First-principles data

When rhombohedral Ti2VMo2 intermetallic (R-3m) is calculated with DFT-HSE06, the volume per atom is 15.3 Å^3/atom. We ran HSE06+D3(BJ) on orthorhombic GaAlTe2Se (Cmc21) and found that its volume per atom is 25.3 Å^3/atom.